Computed values

formula, space group, case, method, remark, result
AlIn5P2As3Sb, "P1, No. 1", -, PBE, -, E_f -0.24 eV per atom
HfZr2Se6, "C2/m, No. 12", "2D sheet, 2-layer", HSE06@PBE, -, electron affinity 4.79 eV
TaNiSi, F-43m, "(110) surface, 4.0 Å film", PBEsol, -, work function 4.54 eV
MgCdZn3Se5, R3m, "N substituting for Se (site 4 of 5), 20% N", PBE, -, "cell length c 50.19 angstrom; ⟨dNN⟩ (dopant site, 4-fold coordination) 2.392 angstrom; relative change in mean atomic volume -6.639 %"
TiTaCN, R3m, "O substituting for N, 25% O", r2SCAN, -, average DOS within approximately ±0.4 eV of the Fermi level 0.300 states/eV per atom
ilmenite-type LiTaO3, R-3, "(11-20) surface, 5.3 Å film", HSE06@PBE, -, electron affinity 2.37 eV
InTaO4, Cmmm, "Si substituting for In, under +2% of biaxial strain in the (100) plane ({110} on the underlying tetragonal axes), 1 in 4", PBE, -, total magnetization of the cell 0.981 Bohr magnetons; maximum local spin moment 0.344 Bohr magnetons
cubic lithium zinc antimonide, -, -, PBEsol, -, electron band mass 0.06 m₀
gallium phosphide (GaP), -, "slab cut parallel to the (10-10) plane, ≈10 Å thick, P → As substitution at the outermost P sites", PBE0@PBE, -, theoretical band gap 2.31 eV
BiSb3Se2Te4, -, 2D sheet, PBEsol, -, ionization energy 5.03 eV
Ni2SbPS6, P31m, "sheet, 1 layer", r2SCAN, -, maximum local spin moment 0.834 Bohr magnetons
(0001) trigonal tellurium surface, -, 6.0 Å thin film, PET-MAD-S 1.6 (machine-learned potential), -, surface energy γ 0.34 J m-2
Ta2NbWO6, "Cm, No. 8", -, revTPSS, doubtful: it includes the strain energy of another functional's geometry, alloy formation enthalpy from the Cm parent compounds TaNbO3 and TaWO3 0.188 meV atom⁻¹
ordered NiGe0.5Si0.5, "P2_1/m, No. 11", -, LDA, -, DOS(EF) 0.268 states/eV per atom
NbSSe, "R3m, No. 160", "2D sheet, 3-layer", MS2, -, average DOS within approximately ±0.2 eV of the Fermi level 0.871 states/eV per atom
ordered Cs0.5Rb0.5Cl, "P4/mmm, No. 123", "Ba_Rb, +2% (001) epitaxial strain, dopant fraction 1/8", LDA, -, theoretical largest gap near EF 4.198 eV; theoretical energy gap between occupied and unoccupied states 0.000 eV